Crystal	Space group	Case	Functional	Result
delafossite AlAgO2	R-3m, No. 166	(0001) in-plane biaxial strain of +1%	LDA	theoretical smallest direct gap 2.769 eV
Ga2MgGeN4	I-42m, No. 121	fixed MgAl2GeN4 cell	revTPSS	theoretical smallest direct gap 2.369 eV
ordered Mg0.2Cd0.8Se	R3m, No. 160	(0001) in-plane biaxial strain of -1.2%	HSE06	theoretical smallest direct gap 1.721 eV; energy relative to the unstrained cell 2.278 meV/atom; mean in-plane stress, positive in tension -1.076 GPa
GaIrTaLi	F-43m, No. 216	fixed LiTaIrAl cell	SCAN	theoretical smallest direct gap 1.678 eV